Calculated properties

HISS gives orthorhombic Ca₂AlSi in #38 (constrained to the Ca₂GaSi lattice) a density of states within about 0.2 eV of the Fermi level of 0.213 states/eV per atom and a mean Fermi velocity of 5.951 10⁵ m/s.